First-principles data

r2SCAN+rVV10 run on Rb2N2Te (space group C2/c) finished: quadrupole coupling size (N) = 5.28 MHz, highest NQR line (N) = 3.96 MHz, field gradient Vzz (Te) = 0.21 ×10²¹ V/m², field gradient's asymmetry (Te) = 0.92
r2SCAN+rVV10 run on C11H11N5O7 (space group Cc) finished: volume = 9.4 Å³/atom
r2SCAN run on Hf₂Nb₂Zn (space group I4/mmm) finished: permittivity at 633 nm (ε1) = -0.34, permittivity at 633 nm (ε2) = 24
r2SCAN+U+rVV10 run on K₃Ag₂NiCl₉ (space group P3̄m1) finished: nearest neighbours (Ni–Cl) = 2.38 Å, nearest neighbours (Ag–Cl) = 2.50 Å, nearest neighbours (K–Cl) = 3.46 Å
r2SCAN+rVV10 run on K₂PaNpTe₄ (space group P2/m) finished: magnetic moment = 0.75 μB/atom
r2SCAN run on ScPdSn₂ (space group P4/mmm) finished: interband ε2 (3 eV) = 14, interband ε2 (5 eV) = 8.7
r2SCAN+rVV10 run on Mg4Te3S (space group Pmm2) finished: elastic constant (C11) = 67.3 GPa, elastic constant (C12) = 24.3 GPa, elastic constant (C13) = 36.3 GPa, elastic constant (C22) = 69.8 GPa, elastic constant (C23) = 37.5 GPa, elastic constant (C33) = 50.5 GPa
r2SCAN run on Sr₃CrN₃ (space group P6₃/m) finished: field gradient Vzz (Sr) = 3.81 ×10²¹ V/m², field gradient's asymmetry (Sr) = 0.15, quadrupole coupling size (Sr) = 28.1 MHz, highest NQR line (Sr) = 4.67 MHz, field gradient Vzz (Cr) = 13.2 ×10²¹ V/m², field gradient's asymmetry (Cr) = 0.00
r2SCAN+rVV10 run on Tl₃LaPu₂Te₆ (space group C2/m) finished: electrons per atom (filled shells, Pu 6d) = 2.1, electrons per atom (filled shells, Pu 5f) = 5.3, band centre from the valence band top (filled shells, Pu 5f) = -0.78 eV, electrons per atom (filled shells, Te 5s) = 1.6, band centre from the valence band top (filled shells, Te 5s) = -10.47 eV, electrons per atom (filled shells, Te 5p) = 4.4
r2SCAN+U run on clinopyroxene LiGe₂VO₆ finished: quadrupole coupling size (V) = 9.73 MHz, highest NQR line (V) = 2.08 MHz
r2SCAN+U run on AgCoRhF₆ (space group P312) finished: energy above hull = 24 meV/atom, density = 5.02 g/cm³
r2SCAN run on La₂NbPt₃Ge₄ (space group P4̄m2) finished: electrons per atom (filled shells, Pt 5d) = 8.9, band centre from the Fermi level (filled shells, Pt 5d) = -3.95 eV, electrons per atom (filled shells, Ge 4s) = 1.4, band centre from the Fermi level (filled shells, Ge 4s) = -9.12 eV, electrons per atom (filled shells, Ge 4p) = 2.8, band centre from the Fermi level (filled shells, Ge 4p) = -3.51 eV
r2SCAN shifted to the HSE06 gap run on Ca5Al2As6 (space group Pbam) finished: theoretical onset above band gap = 0.56 eV, onset of direct absorption at 10 per μm = 2.29 eV, direct absorption at 589 nm = 8.9 per μm, efficiency of an ideal solar cell 0.5 μm thick by direct absorption = 21.4 %
r2SCAN run on Pt₉CuIn₂ (space group P4/mmm) finished: shear modulus = 60.3 GPa, Young's modulus = 166 GPa, Poisson ratio = 0.38, density = 18.2 g/cm³, hydrostatic bulk modulus = 227 GPa, universal anisotropy index = 0.64
r2SCAN run on Sc₄CoBi (space group C2/c) finished: magnetic moment = 0.04 μB/atom
r2SCAN+rVV10 run on Ba₂Cd₂O₂TeS (space group P3m1) finished: formation energy = -1.82 eV/atom